Calculated properties

Calculations on SnGe5N8 [Pm] with r2SCAN yield a length of lattice vector a of 8.122 Å, a lattice parameter b of 3.139 Å, a cell parameter along the c axis of 8.208 Å, a D_calc of 5.403 g/cm3, a mean nearest-neighbour (NN) spacing of 1.849 Å and a conventional unit-cell parameter β of 119.3 °.
With r2SCAN+rVV10, we obtain for Co2 O6 Sn1 Ti1 [R3, no. 146] (remark: doubtful: it includes the strain energy of another functional's geometry) a mixing enthalpy with respect to R-3 CoTiO3 and R-3 CoSnO3 of 25.94 meV per atom.
Calculations on In_Cd in Cd1 Ge1 Li2 Se4 [I-42m, no. 121] (1 out of 5) with r2SCAN (remark: doubtful) yield a substitutional energy of 0.76 eV.
Calculations on O substituting for S (site 4 of 4) in Cu6Hg3As4S12 [R3] (1 in 12) with r2SCAN (remark: doubtful: it includes the strain energy of another functional's geometry) yield a substitutional energy of -0.66 eV.
With PBEsol, we obtain for As_Ge in ordered W0.5Mo0.5Ge0.5Si1.5 [Cm, no. 8] (16.7% As-doped) a length of lattice vector a of 8.548 Å, a lattice parameter b of 3.224 Å, a cell parameter along the c axis of 6.462 Å, a ⟨d⟩ from the doped site to its 10 NNs of 2.659 Å and a change in cell volume per atom of 0.161 %.
Calculations on a sheet of ZrS2 [P63mc] (1 layer) with PBE+D3(BJ) yield a mean nearest-neighbour (NN) spacing of 2.562 Å, a z_max − z_min of the atomic positions of 2.920 Å and a length of lattice vector a of 3.647 Å.
Calculations on neutral Vac_C (next to 1 Si and 3 W) in C2 Si1 W1 [P3m1, no. 156] (36-atom simulation cell, with respect to the elemental phases) with WC (remark: doubtful: it includes the strain energy of another functional's geometry) yield a defect formation enthalpy ΔH_f of 0.33 eV.
Calculations on Al_Sc in B1 scandium mononitride (1 out of 16) with PET-OMAD-S (machine-learned potential) yield a substitutional energy of 2.27 eV.